Crystal, Symmetry, System, Functional, Remark, Result
Pd₄Zn₂SnGe, "P4/mmm, No. 123", "Cd replacing Zn (Cd_Zn) (8-fold site), sublattice concentration 1/8", DFT (PBEsol), -, average DOS within approximately ±0.4 eV of the Fermi level 0.381 states/eV per atom
Y₃SnC, "R3̄m, No. 166", "O replacing C (O_C), sublattice concentration 1/7", DFT (PBEsol), -, average DOS within approximately ±0.4 eV of the Fermi level 0.479 states/eV per atom
Ag₅Cu₄, "I4/mmm, No. 139", "Ni replacing Cu (Ni_Cu) (8-fold site), 6.25% Ni doping", mBEEF, -, average DOS within approximately ±0.4 eV of the Fermi level 0.320 states/eV per atom
CrPd₅P, "P4/mmm, No. 123", "As replacing P (As_P), sublattice concentration 1/4", HSE06 hybrid DFT, "doubtful: the cells may be in different spin or electronic states, so their differences needn't come from the stated change", average DOS within approximately ±0.4 eV of the Fermi level 0.250 states/eV per atom; spin polarization P close to the Fermi level 32.85 %; net μ_spin per cell 15.04 μ_B; largest on-site spin moment 3.620 μ_B
Y9In3N2, P-3m1, -, r2SCAN meta-GGA, -, average DOS within approximately ±0.4 eV of the Fermi level 0.699 states/eV per atom
Y₅BSe₄, "I4/m, No. 87", "Sc replacing Y (Sc_Y) (next to 2 B and 4 Se), sublattice concentration 1/15", HSE12s, -, average DOS within approximately ±0.4 eV of the Fermi level 0.289 states/eV per atom
MAX-phase Mo₂GaC, -, -, DFT-LDA, -, average DOS within approximately ±0.4 eV of the Fermi level 0.590 states/eV per atom
MgCuSb, "Cmc2₁, No. 36", -, HSE06 hybrid DFT, -, average DOS within approximately ±0.4 eV of the Fermi level 0.083 states/eV per atom